First-principles data

[RPBE//r²SCAN+rVV10] Ge(100)-(2×1), with one OH and one H on each dimer, and every OH on the same side of the row, reaction O-H* + ZnEt2 → O-ZnEt* + C2H6 (first ligand exchange), 1.28 nm² cell (remark: r2SCAN+rVV10 missed its lab check on barriers): activation barrier (from the adsorbed state) = 0.54 eV, transition-state energy (relative to the separated reactants) = 0.97 eV, reverse barrier (from the adsorbed products) = 1.64 eV, overall barrier (largest rise from any state to a later one, desorption included) = 0.97 eV
[HSE06-D3(BJ)//r²SCAN+rVV10 with a CCSD(T) cluster correction] Si(110), with one H on each top Si atom, etch step (*Si)Si(OH)3 + HF(g) → *SiH + SiF(OH)3(g) (HF breaking the last Si-Si back bond; once the site has reacted with 2 H2O), 1.25 nm² cell (remark: r2SCAN+rVV10 missed its lab check on barriers): activation barrier (from the adsorbed state) = 1.85 eV, transition-state energy (relative to the separated reactants) = 1.43 eV
[HSE06-D3(BJ)//r²SCAN+rVV10] α-cristobalite SiO2(101) with 4.9 single silanols per nm², etch step (*O)2SiCl2 + HCl(g) → (*O)SiCl3 + *OH (HCl breaking the Si-O back bond; once the site has reacted with 1 HCl), 1.63 nm² cell (remark: r2SCAN+rVV10 missed its lab check on barriers): activation barrier (from the adsorbed state) = 1.81 eV, transition-state energy (relative to the separated reactants) = 1.38 eV, reverse barrier = 0.67 eV